Calculated properties

The band of the antisymmetric Si-O stretch of O bonded to two Si (one mode per cell) at the reacting site before the step O-SiMe3* + AlCl3 → O-AlCl2* + SiMe3Cl (earlier: SiMe3(NMe2) binds at O-H and loses NMe2 as HNMe2) on α-cristobalite SiO2(101) surface with 4.9 single silanol groups per nm² (1.6 nm² per periodic cell) was studied in r²SCAN+rVV10, where its average interatomic distance in the bonds that stretch equals 1.626 Å and its bond-parallel Cartesian force constant k∥ between the two bonded atoms equals 25.6 eV/Å².